According to r2SCAN meta-GGA, LuOs (Fm-3m) (spin-restricted) has a formation energy of 0.78 eV/atom.

At the DFT (PBE) level, SiTi2 (Pnma) shows a formation energy of -0.62 eV/atom.

According to r2SCAN meta-GGA, Ce2Cr2Mn6Al9 (R-3m) has a formation energy of -0.24 eV/atom.

At the r2SCAN+rVV10 level, TlPt2O3 (R-3m) shows a formation energy of -0.57 eV/atom.

According to r2SCAN meta-GGA, CsGd2Pt7 (R-3m) has a formation energy of -0.74 eV/atom.

At the r2SCAN meta-GGA level, CoMnO(PO4) (C2/c) shows a formation energy of -2.04 eV/atom.

According to r2SCAN+U+rVV10, Cl6FeK3Na (R-3c) has a formation energy of -1.96 eV/atom.

At the r2SCAN meta-GGA level, B4CeRu4 (P4_2/n) shows a formation energy of -0.55 eV/atom.